Within DFT (r2SCAN), monoclinic Hf₂Ta₂O₉ (P2/m) is found to have a modulus of rigidity of 56 GPa and a tensile modulus of 153 GPa. trigonal Sr₂Ni₂Cu (P3̄m1) (spin-orbit: if heavy) was studied in isotropic Eliashberg theory in r2SCAN, where its Tc from the isotropic Eliashberg equations using r2SCAN with any SOC correction applied equals 0.0 K. triclinic CaMg₃Al₂Te₇ (P1) was studied in DFT (r2SCAN), where its calculated minimum direct band gap equals 2.67 eV. trigonal Ga₂Ge₂SeS (P3m1) was studied in hybrid DFT (HSE06), where its calculated band-gap energy equals 0.9 eV. Within vdW-DF-cx, Na5Ca2LaN2 (P3m1) is found to have a calculated density of 2.06 g/cm³, a decomposition energy (negative if stable) of 11 meV/atom and a density of states at the Fermi level of 0.34 per eV per atom. Ga4Ge3SiO8N4 (P2) (temperature: 300, bands: hse06, carriers: electrons, doping: 19) was studied in strained cells' stresses (r2SCAN), where its P-wave modulus M as provided to AMSET equals 345 GPa. orthorhombic ZnGa₂GeN₄ (Pmc2₁) was studied in DFT (r2SCAN), where its modulus of rigidity equals 109 GPa and its tensile modulus equals 274 GPa. tetragonal K₈Ag₄InAl₃As₈ (P4̄2m) was studied in r2SCAN+rVV10, where its calculated density equals 4.28 g/cm³, its decomposition energy (negative if stable) equals 83 meV/atom, its cohesive energy per atom equals 2.92 eV/atom and its density of states at the Fermi level equals 0.02 per eV per atom. A (101̄) slab of monoclinic AlGeO₂N (Cc) was studied in DFT (r2SCAN) (remark: may be polar), where its surface formation energy equals 1.9 J/m^2. Within Boltzmann equation in r2SCAN, tetragonal ZnPt₄S₅ (I4̄m2) (temperature: 300) is found to have an average κL (r2SCAN, 300 K) of 37.0 W/m-K, a minimum over directions of the lattice thermal conductivity κl at 300 K from r2SCAN Boltzmann transport of 19.57 W/m-K, a κL,max/κL,min at 300 K (r2SCAN, BTE) of 2.34, a r2SCAN BTE mode-averaged phonon linewidth normalized by frequency at 300 K of 0.30 % and a proportion of κL due to wave-like phonon tunnelling at 300 K (Boltzmann equation, r2SCAN) of 0.00 %. cubic Sr₂GaGeO₆ (Fm3̄m) was studied in r2SCAN+rVV10, where its modulus of rigidity equals 97 GPa and its tensile modulus equals 246 GPa. Within DFT (PBEsol), orthorhombic Ta₂NbWMo₂N₄ (Amm2) is found to have a modulus of rigidity of 182 GPa and a tensile modulus of 463 GPa.